Simulation summary

Task: estimate the a search for surface states (r2SCAN) result for ZB AsGa.
Answer: calculated in-gap extent of unoccupied surface states below the bulk CBM 0.00 eV, calculated energy by which filled surface states extend into the bandgap 0.00 eV and calculated total extent of surface states into the band gap 0.00 eV

Task: estimate the a search for surface states (r2SCAN) result for powellite (CaMoO4).
Answer: calculated in-gap extent of unoccupied surface states below the bulk CBM 0.01 eV, calculated energy by which filled surface states extend into the bandgap 0.05 eV and calculated total extent of surface states into the band gap 0.06 eV